Computed values

We ran HISS on the F6 Ir1 K1 (11-20) surface (R-3m) (7.6 Å film) and found that its theoretical bandgap energy is 3.02 eV.

We ran PBEsol on Al2 Ge1 O5 (Cmcm) and found that its bulk modulus is 204 GPa.

When the Ga1 Ru1 Sr1 (101) surface (P4/nmm) (15.1 Å film) is calculated with HSE06 (remark: doubtful: it includes the strain energy of another functional's geometry), the surface energy is 1.09 J/m^2.

We ran OFR2 on a Cd atom occupying a Fe lattice site (Cd_Fe) in L12 FePd3 (Pm-3m) (1 in 8) (remark: doubtful: it includes the strain energy of another functional's geometry) and found that its substitutional energy is -0.69 eV.

When La4 Sn3 (I-43d) is calculated with optB88-vdW (remark: doubtful: it includes the strain energy of another functional's geometry), the formation energy from the elements is -0.78 eV/atom.

We ran r2SCAN on Nb substituting for Si in orthorhombic BeSiN2 (Pna21) (1 in 8) and found that its total spin magnetic moment of the cell is 1 Bohr magnetons.

When Hf2 N1 Zr1 (Cmmm) is calculated with r2SCAN, the formation energy from the elements is -1.05 eV/atom.

When Au1 Pd1 Pt1 Zn1 (I4/mmm) is calculated with SG4, the theoretical bandgap energy is 0.00 eV.

We ran GAM on the (010) surface of Pt2NiCuAl6 (Cm) (8.3 Å film) (remark: doubtful: it includes the strain energy of another functional's geometry) and found that its surface energy is 1.58 J/m^2.

When Ga2 In6 S2 Se3 Te3 (Cm) is calculated with PBE0-1/3 (remark: doubtful: it includes the strain energy of another functional's geometry), the ΔE_mix vs. R3m In3GaSe3S and R3m In3GaTe3S is 4.176 meV atom⁻¹.

When the Co1 Ni2 Se4 (001) surface (C2/m) (5.3 Å film) is calculated with r2SCAN, the WF is 5.35 eV.

When a neutral Ga-on-Sb antisite in Ga2AlPSb2 (I-4m2) (30-atom cell, from the pure elements) is calculated with vdW-DF2 (remark: doubtful: it includes the strain energy of another functional's geometry), the formation enthalpy is 0.89 eV.